First-principles data

When EuReH9 (space group P63/mmc) is calculated with r²SCAN, the formation energy from the elements is -0.30 eV per atom.